La2AcNi6B6C3 [Fmmm] was studied in r2SCAN meta-GGA, where its shear modulus G equals 70 GPa and its Young's modulus E equals 184 GPa. Within r2SCAN+rVV10, BeGaPTe [R3m] is found to have a bulk modulus B0 of 73 GPa. Within r2SCAN meta-GGA, Pr6Dy9H4O15F11 [Cm] is found to have a formation enthalpy of -3.7 eV/atom. Within a learned potential, on a structure that the potential relaxed and DFT didn't, BaMn4FeGe2Bi [P4/mmm] is found to have a volume after relaxation with a machine-learning interatomic potential instead of DFT of 19.70 Å³/atom, a ΔEf with both energy and relaxation from an ML potential instead of DFT of -0.224 eV/atom and a MLP-predicted formation energy with respect to competing phases for a structure relaxed by the MLP only, without DFT of 116 meV/atom. CaNiSi2 [Cmcm] was studied in r2SCAN+rVV10, where its formation enthalpy equals -0.6 eV/atom. A (100)-oriented surface of titanium tantalum vanadium oxide (TiTaVO7) [P213] (on: anion) was studied in r2SCAN meta-GGA, where its adsorption energy of atomic hydrogen on a surface anion equals -0.93 eV. Within HSE06 hybrid DFT, manganese(II) niobate [P21/c] is found to have a calculated band gap Eg of 3.9 eV. Within r2SCAN+rVV10, K2VSbSeS4 [Pnma] is found to have a crystallographic density Dx of 3.03 g cm⁻³, an energy above the convex hull of competing phases of 7 meV/atom and an atomization energy per atom of 3.76 eV/atom. Mg7Hg6ReTe14 [R3] was studied in r2SCAN+rVV10, where its largest local moment equals 2.86 μ_B, its μ_0M_s equals 0.00 T and its energy of the lowest non-ferromagnetic order relative to the ferromagnetic state equals -17 meV per magnetic atom. NaTh2P3 [Immm] was studied in HSEsol, where its calculated smallest direct band-gap energy Eg,dir equals 0.72 eV, its calculated band gap in the presence of spin-orbit coupling equals 0.65 eV, its crystallographic density Dx equals 6.34 g cm⁻³ and its energy above the convex hull of competing phases equals 68 meV/atom. Hf3BO [Pnma] was studied in r2SCAN meta-GGA, where its shear modulus G equals 134 GPa and its Young's modulus E equals 325 GPa. calcium metaborate(I) was studied in r2SCAN+rVV10, where its formation enthalpy equals -2.9 eV/atom. In the lab, CaB2O4 (Pbcn) shows a formation enthalpy of -3.0071 eV/atom (298 K). Within r2SCAN+rVV10, Cu2MgGeTe4 [I-42m] is found to have a magnetic moment of 0.0 μB/atom. Within DFT (PBEsol), a (11-24)-oriented surface of intermetallic NdThNi4 [P6/mmm] (spin-unpolarized) is found to have a surface formation energy of 1.5 J/m^2. Co2Ni6Be3ZnSi4 [F-43m] was studied in r2SCAN meta-GGA, where its bulk modulus B0 equals 210 GPa. Within HSE06 hybrid DFT, plutonyl(VI) sulfate [C2/c] is found to have a calculated smallest direct band-gap energy Eg,dir of 3.58 eV. Within r2SCAN meta-GGA, PtGe3O8 [C2/c] is found to have a bulk modulus B0 of 255 GPa. Y3O3(OH)Se [R-3m] was studied in optB86b-vdW, where its crystallographic density Dx equals 5.16 g cm⁻³ and its energy above the convex hull of competing phases equals 21 meV/atom. Within r2SCAN+U, the (10-10) surface of K2MgNiSi2O7 [P312] is found to have a surface formation energy of 0.8 J/m^2. Cs9PTe3 [Pm-3m] was studied in r2SCAN+rVV10, where its shear modulus G equals 5 GPa and its Young's modulus E equals 14 GPa. sodium zirconium nitride (NaZr2N3) [I4/mmm] was studied in HSE06 hybrid DFT, where its calculated band gap Eg equals 2.4 eV. Within HSE06 hybrid DFT, CoV(BO3)2 [R-3] is found to have a calculated band gap Eg of 2.3 eV. Within r2SCAN meta-GGA, copper tantalum selenide (CuTa2Se4) [Pmn21] is found to have a shear modulus G of 42 GPa and a Young's modulus E of 108 GPa. Within DFT-LDA, intermetallic Hf6Pd16Al7 [Fm-3m] is found to have a crystallographic density Dx of 11.13 g cm⁻³, an energy above the convex hull of competing phases of 10 meV/atom and a total density of states (TDOS) at EF of 0.48 per eV per atom.